Simulation summary

PET-OMAD-S (machine-learned potential) predicts that InGa$_3$Al$_4$N$_6$P$_2$ (Cm, no. 8) has a bulk modulus K of 142 GPa. DFT-PBEsol predicts that RuRhZnSn (110) (F$\bar{4}$3m, no. 216) (film thickness 4.4 Å) has a workfunction of 4.8 eV. DFT-PBEsol predicts that Cs$_2$SrZn$_2$Se$_4$ (C2/m, no. 12) has a volume of 30 Å³/atom. DFT-PBEsol predicts that Zr$_2$Ti$_4$VN$_7$ (Imm2, no. 44) has a density of states within about 0.4 eV of the Fermi energy of 0.472 states/eV per atom, a Voigt–Reuss–Hill shear modulus of 178.8 GPa, a Hill-averaged Young's modulus of 444.3 GPa and a Poisson's ratio (Voigt–Reuss–Hill average) of 0.242. r2SCAN+rVV10+SOC predicts that TiCr$_2$ (Fd$\bar{3}$m, no. 227) has a density of states within about 0.4 eV of the Fermi energy of 0.578 states/eV per atom. DFT-r2SCAN predicts that NiAs-type BaO (P6$_3$/mmc, no. 194) has a volume of 21 Å³/atom. r2SCAN+D3(BJ)-ATM gives a neutral Li vacancy (4-fold site) in Cs2Li2TiO4 (P-1) (36-atom cell) a net magnetic moment of the simulation cell (spin only) of 1 Bohr magnetons and a max. atomic spin moment m$_s$ of 0.214 Bohr magnetons. DFT-HSE06 predicts that La$_6$CuSe$_5$ (010) (C2/m, no. 12) (film thickness 12.7 Å) has a calculated band-gap energy of 0.0 eV. DFT-HSE06 predicts that a neutral Te vacancy in a sheet of ZrSeTe (36-atom cell) has a workfunction of 4.7 eV. BLYP predicts that SrFeO6I (P312) (remark: not the ground state) has a max. atomic spin moment m$_s$ of 3.929 Bohr magnetons. DFT-HSE06 gives Fe$_3$B$_4$ (Immm, no. 71) a net magnetic moment μ of 0.8 Bohr magnetons per atom. DFT-HSE06 predicts that Al substituting for Ga in Ga2Se2Te (I41md) (12.5% Al) has a calculated largest energy gap near the Fermi level of 2.632 eV and a calculated energy of the lowest unoccupied state relative to the highest occupied state of 2.632 eV.